According to PBE+D3(BJ), a free-standing 2D crystal of SnPtS$_4$ (P2/m) (3L) has a cleaving energy of 0.4 J/m^2.
At the WC level, NiCu (C2/m) shows a magnetization M of 0.1 μ_B/atom.
At the HSE06 hybrid DFT level, BiSbTe$_3$ (C2/m) shows a theoretical smallest direct gap of 0.339 eV.
At the rev-vdW-DF2 level, the (100) HfSiO surface (P4/nmm) (slab thickness = 6.5 Å) (remark: doubtful) shows a N(E) within ~0.2 eV of E$_F$ of 0.174 states/eV per atom.